Computed values

transition-state theory on optB88-vdW//r2SCAN+rVV10 run on amorphous SiO₂ surface bearing 4.1 OH groups per nm², reaction O-H* + Mo(PhEt)2 → O-Mo(PhEt)(PhEt·H)* (Mo(PhEt)2 = bis(ethylbenzene)molybdenum), in-plane cell area 1.45 nm², pressure of the gas 10 Pa (remark: r2SCAN+rVV10 missed its lab check on sticking probabilities; a lower path may exist; an approximate top, which may be no true saddle; one patch of a glass that a learned potential made; the slab has a lower form) finished: Arrhenius parameter E_a for the rate constant from the adsorbed state at 250 °C = 0.93 eV, log10 k_fwd (k_fwd in s⁻¹, adsorbed reactant) at 250 °C = 3.8, base-10 logarithm of the reverse rate coefficient in s⁻¹ at 250 °C = 4.3, log10(forward TOF / s⁻¹) at 250 °C, without the back reaction = 2.1
transition-state theory on r2SCAN+rVV10 run on TiN(100) (clean surface), reaction MoF6 → MoF5* + F* at a full inhibitor layer of bis(dimethylamino)dimethylsilane (bound by SiMe2(NMe2)2 → SiC4H12N* + C2H6N*; 1.1 per nm²), less one molecule per cell,, in-plane cell area 1.78 nm², pressure of the gas 10 Pa (remark: not checked against measurements; a higher saddle may lie on the way; the rate leaves out the wait in a deeper state, so may be far too fast; with estimated vibrations) finished: Arrhenius parameter E_a for the rate constant from the adsorbed state at 400 °C = 0.98 eV, log10 of the pre-exponential factor for the reaction from the adsorbed state in s⁻¹ at 400 °C = 13.2, log10 k_fwd (k_fwd in s⁻¹, adsorbed reactant) at 400 °C = 5.9, base-10 logarithm of the reverse rate coefficient in s⁻¹ at 400 °C = -6.9, log10 of the reactive uptake coefficient at 400 °C = 0.0
transition-state theory on optB88-vdW//r2SCAN+rVV10 run on bare C54-TiSi2(001), reaction MoCl5 → MoCl4* + Cl* at a full inhibitor layer of pyridine (bound by pyridine → C5H4N* + H*; 3.8 per nm²), less one molecule per cell,, 1.57 nm² cell, gas at 10 Pa (remark: not checked against measurements; the inhibitors move aside, over an unknown barrier; the slab has a lower form; with estimated vibrations) finished: Arrhenius parameter E_a for the rate constant from the adsorbed state at 400 °C = 0.18 eV, log10 k_fwd (k_fwd in s⁻¹, adsorbed reactant) at 400 °C = 11.9, log10 of the reactive uptake coefficient at 400 °C = 0.0
transition-state theory on rev-vdW-DF2//r2SCAN+rVV10 run on bare Cu(111) surface, reaction RuO4 → RuO3* + O* at a full inhibitor layer of butanethiol (bound by BuSH → C4H9S* + ½ H2; 6.1 per nm²), in-plane cell area 1.48 nm², pressure of the gas 10 Pa (remark: not checked against measurements; from a constrained structure, not a true saddle; includes a rearrangement of the surface; the adsorbed precursor is ionized, so this holds only at about one per cell; the inhibitors move aside, over an unknown barrier; the top may be a constrained point on the way into the layer; with estimated vibrations) finished: Arrhenius parameter E_a for the rate constant from the adsorbed state at 250 °C = 1.57 eV, log10 k_fwd (k_fwd in s⁻¹, adsorbed reactant) at 250 °C = -2.5
transition-state theory on rev-vdW-DF2//r2SCAN+rVV10 run on bare Ru(0001) surface, reaction OctPO3H2 → C8H18O3P* + H* (by O-H scission; OctPO3H2 = octylphosphonic acid), in-plane cell area 1.57 nm², pressure of the gas 10 Pa (remark: this method missed its lab check on sticking probabilities; crowded by its periodic images) finished: Arrhenius parameter E_a for the rate constant from the adsorbed state at 250 °C = 0.18 eV, log10 k_fwd (k_fwd in s⁻¹, adsorbed reactant) at 250 °C = 11.2, base-10 logarithm of the reverse rate coefficient in s⁻¹ at 250 °C = 2.7, log10 of the reactive uptake coefficient at 250 °C = 0.0
transition-state theory on HSE06-D3(BJ)//r2SCAN+rVV10 run on NH₂/OH/NH-terminated amorphous Si₂N₂O (1.7, 3.4 and 3.4 groups/nm², respectively), reaction O-[C3H9Si]* + HfCl4 → O-HfCl3* + [C3H9Si]Cl at a full inhibitor layer of (dimethylamino)trimethylsilane (bound by SiMe3(NMe2) + H* → SiC3H9* + C2H7N; 2.5 per nm²), in-plane cell area 1.18 nm², pressure of the gas 10 Pa (remark: not checked against measurements; its edge-sharing tetrahedra may be unusually reactive; one patch of a glass that a learned potential made; the slab has a lower form; with estimated vibrations) finished: Arrhenius parameter E_a for the rate constant from the adsorbed state at 250 °C = 1.99 eV, log10 k_fwd (k_fwd in s⁻¹, adsorbed reactant) at 250 °C = -6.1, base-10 logarithm of the reverse rate coefficient in s⁻¹ at 250 °C = 1.2, log10 of the reactive uptake coefficient at 250 °C = -18.5
transition-state theory on r2SCAN+rVV10 run on amorphous Si3N4 with 4.3 NH2 and 4.3 NH per nm², reaction [CHO2]* + Ru(tmm)(CO)3 → [CHO2]Ru(tmm)(CO)2* + CO (Ru(tmm)(CO)3 = tricarbonyl(trimethylenemethane)ruthenium) at a full inhibitor layer of HCOOH (bound by HCOOH + NH2* → CHO2* + NH3; 4.3 per nm²), less one molecule per cell,, 1.16 nm² cell, gas at 10 Pa (remark: not checked against measurements; its edge-sharing tetrahedra may be unusually reactive; one patch of a glass that a learned potential made; the slab has a lower form; with estimated vibrations) finished: Arrhenius parameter E_a for the rate constant from the adsorbed state at 250 °C = 1.64 eV, log10 of the pre-exponential factor for the reaction from the adsorbed state in s⁻¹ at 250 °C = 13.5, log10 k_fwd (k_fwd in s⁻¹, adsorbed reactant) at 250 °C = -2.4, base-10 logarithm of the reverse rate coefficient in s⁻¹ at 250 °C = 7.6, k_B T² d ln k_des/dT for the gaseous product at 250 °C = 0.13 eV, log10 A (s⁻¹) for desorption of the gaseous product at 250 °C = 14.2
transition-state theory on r2SCAN+rVV10 run on amorphous Al2O3 with 7.2 OH per nm², reaction O-H* + EtI → O-C2H5* + HI (EtI = iodoethane), 1.11 nm² cell, gas at 10 Pa (remark: this method missed its lab check on sticking probabilities; one patch of a glass that a learned potential made; other bonds change too; the slab has a lower form) finished: Arrhenius parameter E_a for the rate constant from the adsorbed state at 250 °C = 0.74 eV, log10 of the pre-exponential factor for the reaction from the adsorbed state in s⁻¹ at 250 °C = 12.0, log10 k_fwd (k_fwd in s⁻¹, adsorbed reactant) at 250 °C = 4.8, base-10 logarithm of the reverse rate coefficient in s⁻¹ at 250 °C = 12.1, log10 of the reactive uptake coefficient at 250 °C = -6.4
transition-state theory on optB88-vdW//r2SCAN+rVV10 run on bare W(110) surface, reaction Hf(NMe2)4 → C8H23HfN4* + H* (by C-H scission; Hf(NMe2)4 = tetrakis(dimethylamido)hafnium) at a full inhibitor layer of diethyl sulfide (bound by Et2S → C2H5S* + C2H5*; 2.7 per nm²), less one molecule per cell,, in-plane cell area 1.48 nm², pressure of the gas 10 Pa (remark: not checked against measurements; an unconfirmed saddle; the inhibitors move aside, over an unknown barrier; with estimated vibrations) finished: Arrhenius parameter E_a for the rate constant from the adsorbed state at 250 °C = 0.43 eV, log10 k_fwd (k_fwd in s⁻¹, adsorbed reactant) at 250 °C = 4.4, base-10 logarithm of the reverse rate coefficient in s⁻¹ at 250 °C = 5.5, log10 of the reactive uptake coefficient at 250 °C = -5.1
transition-state theory on optB88-vdW//r2SCAN+rVV10 run on Si(100)-(2×1), with one H on each dimer atom, reaction Si-H* + MoOF4 → Si-F* + MoHOF3, 1.18 nm² cell, gas at 10 Pa (remark: r2SCAN+rVV10 missed its lab check on sticking probabilities; an electron probably moves on adsorption) finished: Arrhenius parameter E_a for the rate constant from the adsorbed state at 250 °C = 0.81 eV, log10 k_fwd (k_fwd in s⁻¹, adsorbed reactant) at 250 °C = 4.8
transition-state theory on optB88-vdW//r2SCAN+rVV10 run on bare Mo(110), reaction InMe3 → InMe2* + Me* (InMe3 = trimethylindium) at a full inhibitor layer of (dimethylamino)trimethylsilane (bound by SiMe3(NMe2) → SiC5H14N* + ½ H2; 2.0 per nm²), 1.54 nm² cell, gas at 10 Pa (remark: not checked against measurements; from a constrained structure, not a true saddle; the inhibitors move aside, over an unknown barrier; the top may be a constrained point on the way into the layer; with estimated vibrations) finished: Arrhenius parameter E_a for the rate constant from the adsorbed state at 250 °C = 0.80 eV, log10 k_fwd (k_fwd in s⁻¹, adsorbed reactant) at 250 °C = 3.4, log10 of the reactive uptake coefficient at 250 °C = -8.8
transition-state theory on HSE06-D3(BJ)//r2SCAN+rVV10 run on amorphous TiO₂ surface bearing 4.1 OH groups per nm², reaction O-H* + Mo(NMe2)4 → O-Mo(NMe2)3* + HNMe2 (Mo(NMe2)4 = tetrakis(dimethylamido)molybdenum), in-plane cell area 1.46 nm², pressure of the gas 10 Pa (remark: r2SCAN+rVV10 missed its lab check on sticking probabilities; a lower path may exist; an electron probably moves on adsorption; one patch of a glass that a learned potential made) finished: Arrhenius parameter E_a for the rate constant from the adsorbed state at 250 °C = 0.88 eV, log10 k_fwd (k_fwd in s⁻¹, adsorbed reactant) at 250 °C = 3.8
transition-state theory on HSE06-D3(BJ)//r2SCAN+rVV10 run on model native oxide of Mo: a-MoO₃, 4.1 OH nm⁻², reaction Ru(dmbd)(CO)3 → Ru(dmbd)(CO)2* + CO (Ru(dmbd)(CO)3 = tricarbonyl(2,3-dimethylbutadiene)ruthenium), in-plane cell area 1.46 nm², pressure of the gas 10 Pa (remark: r2SCAN+rVV10 missed its lab check on sticking probabilities; an approximate top, which may be no true saddle; an electron probably moves on adsorption; its electronic state is in doubt; one patch of a glass that a learned potential made) finished: Arrhenius parameter E_a for the rate constant from the adsorbed state at 250 °C = 1.13 eV, log10 k_fwd (k_fwd in s⁻¹, adsorbed reactant) at 250 °C = 2.5
transition-state theory on optB88-vdW//r2SCAN+rVV10 run on bare Co(0001), reaction Ru(tmm)(CO)3 → C7H5O3Ru* + H* (by C-H scission; Ru(tmm)(CO)3 = tricarbonyl(trimethylenemethane)ruthenium) at a full inhibitor layer of butanethiol (bound by BuSH → C4H9S* + ½ H2; 6.1 per nm²), 1.47 nm² cell, gas at 10 Pa (remark: not checked against measurements; from a constrained structure, not a true saddle; the inhibitors move aside, over an unknown barrier; the top may be a constrained point on the way into the layer; with estimated vibrations) finished: Arrhenius parameter E_a for the rate constant from the adsorbed state at 250 °C = 6.73 eV, log10 k_fwd (k_fwd in s⁻¹, adsorbed reactant) at 250 °C = -52.4, log10 of the reactive uptake coefficient at 250 °C = -67.4
transition-state theory on optB88-vdW//r2SCAN+rVV10 run on amorphous HfO₂ surface bearing 6.7 OH groups per nm², reaction Hf(NMe2)4 → HfC8H24N4(H)* (in which the surface's O-H bond parts, with what it took from the surface in brackets; Hf(NMe2)4 = tetrakis(dimethylamido)hafnium) at a full inhibitor layer of acetylacetone (enol) (bound by Hacac + OH* → C5H7O2* + H2O; 3.3 per nm²), in-plane cell area 1.19 nm², pressure of the gas 10 Pa (remark: not checked against measurements; one patch of a glass that a learned potential made; with estimated vibrations) finished: Arrhenius parameter E_a for the rate constant from the adsorbed state at 250 °C = 1.07 eV, log10 k_fwd (k_fwd in s⁻¹, adsorbed reactant) at 250 °C = -1.5, base-10 logarithm of the reverse rate coefficient in s⁻¹ at 250 °C = 7.7, log10(forward TOF / s⁻¹) at 250 °C, without the back reaction = -8.0